rVV10 gives Ni-site Cd in O1-nickel dioxide [No. 164] (16.7% Cd-doped) a total magnetization of the cell of 2 Bohr magnetons and a largest on-site spin moment of 0.234 Bohr magnetons.

DFT (PBEsol) gives a neutral Li-site vacancy in Li4Ca3Si2N6 [No. 12] (30 atoms per supercell) (remark: doubtful) a total magnetization of the cell of 0.399 Bohr magnetons and a largest on-site spin moment of 0.038 Bohr magnetons.

TASK predicts that a neutral Cs-site vacancy (9-fold site) in ordered CsSrAs0.5Sb0.5 [No. 99] (24 atoms per supercell) has a total magnetization of the cell of 0.929 Bohr magnetons and a largest on-site spin moment of 0.055 Bohr magnetons.

r2SCAN-L gives Ga-site Sn (4-fold site) in Ga4VO8 [No. 12] (on 1 of 8 sublattice sites) a total magnetization of the cell of 3 Bohr magnetons and a largest on-site spin moment of 1.434 Bohr magnetons.